Calculated properties

r2SCAN ΔSCF on r2SCAN+rVV10 geometries predicts that a C atom (in C2H6N; bonded to 3 H and N; one of 2 alike) of the adsorbed product of the step Sn(NMe2)4 → Sn(NMe2)3* + NMe2* on unpassivated germanium (100) in the p(2×2) tilted-dimer structure (surface coverage 0.78 nm⁻²) (remark: not checked against measurements; the product may have lower forms) has a C 1s core-electron binding energy shift (ΔCEBE) relative to C attached to 3 H and one N in gaseous Sn(N(CH3)2)4 of -0.87 eV, an initial-state C 1s CLS (ref.: C bonded to 3 H and N in gas-phase Sn(NMe2)4) of 0.85 eV and a ΔBE_FS(C 1s) vs. C bonded to 3 H and N in gas-phase Sn(N(CH3)2)4 of -1.72 eV.
r2SCAN meta-GGA gives rutile-phase GeO$_2$ (space group P42/mnm) with 2.08% of the Ge atoms replaced by Ta (7.5×10²⁰ cm⁻³) (neutral dopants arranged periodically, fixed undoped r2SCAN cell, without spin-orbit interaction) (remark: not checked against measurements; one dopant per cell can't show mixed charge states; dopant states pin the Fermi level, so the carrier count is an estimate) a ratio of free-electron concentration to dopant concentration of 0.27.
LAK on r2SCAN geometries predicts that cubic ZnS (F-43m) with a 3.12% Cl fraction on the S sublattice (8.0×10²⁰ cm⁻³) (neutral dopants arranged periodically, fixed undoped r2SCAN cell, without spin-orbit interaction) (remark: the same calculation in HSE06 missed its lab check) has a Burstein–Moss shift of the undoped host at the same electron concentration in the rigid-band approximation of 1.041 eV, a rigid-band electron optical effective mass of the undoped host at equal carrier density of 0.462 m_e and a ħω_p (unscreened, undoped host in the RBA, equal electron density) of 1.54 eV.
G0W0@ωB97X-D3(BJ)//ωB97X-D3(BJ) gives gaseous ZrCp(NH2) (name: amido(cyclopentadienyl)zirconium) (remark: not checked against measurements) a binding energy of the occupied level numbered 1 from the HOMO, degenerate sets counted once of 5.8 eV, a binding energy of the occupied level numbered 2 from the HOMO, degenerate sets counted once of 6.1 eV, a binding energy of the occupied level numbered 3 from the HOMO, degenerate sets counted once of 8.8 eV, a binding energy of the occupied level numbered 4 from the HOMO, degenerate sets counted once of 9.0 eV, a binding energy of the occupied level numbered 5 from the HOMO, degenerate sets counted once of 9.2 eV and a binding energy of the occupied level numbered 6 from the HOMO, degenerate sets counted once of 9.4 eV.
LAK on r2SCAN geometries gives an In atom (bonded to 5 O; to 6 O without the defect; 2.57 Å from the defect) at interstitial H (charge -1; as a hydroxyl; nearest metals In at 2.6 Å, In at 2.7 Å, In at 2.7 Å, In at 3.0 Å and In at 3.1 Å) in a-In–Ga–Zn–O with cation ratio In:Ga:Zn = 4:1:1 (remark: such values missed their lab check, which had only other elements; a learned potential made the glass; it may ionize in a larger cell; metals trap two of the electrons, and in HSE06 such forms are almost never as stable as charge +1) a C_Q(¹¹⁵In) of 235 MHz.
r2SCAN meta-GGA predicts that an In atom (bonded to 6 O; 2.76 Å from the defect) at two interstitial H from a split H2 (charge 0; as one H on metal and a hydroxyl; the metals nearest to either H are In at 1.7 Å, Ga at 2.5 Å, In at 2.7 Å, In at 2.8 Å and In at 3.0 Å) in amorphous In-Ga mixed oxide with a molar In-to-Ga ratio of 2:1 (remark: not checked against measurements; a learned potential made the glass; with the core hole its sign may differ) has an initial-state chemical shift of the In 1s binding energy from its mean in the defect-free film of 0.00 eV and an In 1s binding energy shift in the initial-state approximation, relative to the same atom without the defect of 0.07 eV.
DFT (PBEsol) gives the band of the N-C stretch of CH3 bonded to N (mixed with the C-C stretch of CH3 bonded to C; one mode per cell) at the reacting site before the step O-Hf(NEtMe)(OH)2* + H2O → O-Hf(OH)3* + HNEtMe (earlier: Hf(NEtMe)4 binds at O-H and loses NEtMe as HNEtMe, then H2O replaces the grafted group's NEtMe with OH, releasing HNEtMe (twice)) on α-cristobalite SiO2(101) with 4.9 single silanols per nm² (1.6 nm² cell) (remark: not checked against measurements; rough, from few k-points) a total in-plane IR intensity per cell (both components added) of 8.6 km/mol.
harmonic transition-state theory on r2SCAN+rVV10//rev-vdW-DF2 predicts that Co(CO)$_3$(NO)* dissociation into Co(CO)$_2$(NO)* and CO* on the Co/Si-terminated CoSi$_2$(110) surface (remark: the same calculation in rev-vdW-DF2 missed its lab check on barriers; the barrier may be far too high, as the path may not begin at the reactant's lowest pose; it probably has a faster way to split; the saddle is mainly another motion than the bond's breaking) has a log10 of the site-normalized backward rate constant in s⁻¹ at unit coverages, 300 °C of 1.8 and a log10 of the reaction probability per gas-surface collision at 300 °C of 0.0.
HSE06 on r2SCAN geometries gives an O atom (bonded to 2 In, 1 Ga and 1 Zn; 3.01 Å from the defect) at an O vacancy (charge 0; the missing O was bonded to 2 In and 1 Zn; nearest metals In at 2.0 Å, Zn at 2.3 Å, In at 2.6 Å, Zn at 2.6 Å and In at 3.0 Å) in amorphous In-Ga-Zn oxide (In:Ga:Zn = 2:1:3) (remark: such values missed their lab check; a learned potential made the glass; it may ionize in a larger cell) a nuclear quadrupole coupling constant C_Q of ¹⁷O of 2.45 MHz.
r2SCAN+rVV10 on rev-vdW-DF2 geometries gives an ordered monolayer of the alkyne C10H18 (R-C≡CH → RCC* + ½ H2, R = octyl) on adsorbate-free Al(111) surface (molecular coverage 3.63 nm⁻², 1 per periodic cell) (remark: not checked against measurements) a surface work function prior to functionalisation of 4.17 eV.
r2SCAN+rVV10 predicts that O$_2$ adsorbed on zinc-blende ZnS(110) bearing a 1:1 H$_2$S:top-Zn layer in which one third of the H$_2$S is dissociated into SH and H (not dissociated, surface concentration 0.82E14 cm-2) (remark: at best metastable, as a reacted form is lower in r2SCAN+rVV10) has a net charge of the adsorbed species by Bader partitioning of -0.03 e, an adsorption-induced change in vacuum level, ΔE$_{vac}$ of -0.03 eV and a magnitude of the net Hirshfeld spin moment on the adsorbate of 1.97 μ_B.
HSE06 on r2SCAN geometries gives an In atom (bonded to 5 O; 2.85 Å from the defect) at an O vacancy holding one H (charge -1; as H on metal; the missing O was bonded to 2 In, 1 Ga and 1 Zn; nearest metals In at 1.7 Å, Zn at 2.2 Å, Ga at 2.3 Å, In at 3.1 Å and Ga at 3.4 Å) in a-In–Ga–Zn–O with cation ratio In:Ga:Zn = 2:3:1 (remark: such values missed their lab check, which had only other elements; a learned potential made the glass; it may ionize in a larger cell; metals trap two of the electrons, and in HSE06 such forms are almost never as stable as charge +1) a C_Q(¹¹⁵In) of -229 MHz.
r2SCAN meta-GGA predicts that an O atom (bonded to 3 Ga; 2.68 Å from the defect) at an O vacancy (charge +2; the missing O was bonded to 4 Ga; nearest metals Ga at 2.2 Å, Ga at 2.3 Å, Ga at 3.1 Å, Ga at 3.1 Å and Ga at 3.1 Å) in amorphous In-Ga mixed oxide with a molar In-to-Ga ratio of 1:5 (remark: not checked against measurements; a learned potential made the glass; includes a lasting rearrangement of the glass; without the cell's charged background, about 0.2 eV higher per unit of positive charge; with the core hole its sign may differ) has an initial-state chemical shift of the O 1s binding energy from its mean in the defect-free film of -0.16 eV and an O 1s binding energy shift in the initial-state approximation, relative to the same atom without the defect of 0.32 eV.
r2SCAN+rVV10 gives a Pca2_1 Hf$_{0.5}$Zr$_{0.5}$O$_2$(001) ferroelectric capacitor with TaC(110) top and bottom electrodes in short circuit (8 cation planes thick, ordered alloy, rock-salt TaC strained to fit the film, abrupt single-domain model, polarization counted from cubic fluorite, at the interface that the polarization points away from) (remark: not checked against measurements; the film reconstructed here) a N$_{contacts}$/A for O(film)–Ta(electrode) of 15.1 per nm², a smallest interatomic separation between film-side O and electrode-side Ta of 2.09 angstrom, a mean contact distance between the film's oxygen and the electrode's tantalum atoms of 2.15 angstrom, a N$_{contacts}$/A for Zr(film)–C(electrode) of 3.8 per nm², a smallest interatomic separation between film-side Zr and electrode-side C of 2.32 angstrom and a mean contact distance between the film's zirconium and the electrode's carbon atoms of 2.48 angstrom.
CCSD(T)//ωB97X-D3(BJ) gives gaseous SnCl3(OSiH3) (name: trichloro(siloxo)tin) (remark: not checked against measurements; the ion is at best metastable) an IP_ad of 10.70 eV.
ωB97M-V/SMD//B3LYP-D4 predicts that the second intermediate (Int2) in aqueous OH⁻ cleavage of the Si-Si bond in the SiH(SiH$_3$)$_2$-SiH$_3$ silicon cluster model (2 further explicit waters, etchant at 1 mol/L, associative path; at this point: with the bond broken and a new group on the center) has an IAO charge on the central Si atom of 0.67 e, an IAO charge on the leaving Si of -0.23 e and a Si-O WBO (newly formed bond) of 0.75.